* Ir3HoB2 (P6/mmm, hexagonal): r2SCAN (remark: 4f moments left out) magnetization M 0.00 Bohr magnetons per atom
* CsDyCdTe3 (Cmcm): r2SCAN+rVV10 (remark: 4f moments left out) magnetization M 0.00 Bohr magnetons per atom
* α-rhodium(III) oxide: r2SCAN magnetization M 0.00 Bohr magnetons per atom
* BiTi3 (R-3c, rhombohedral): PBEsol bulk elastic modulus 114 GPa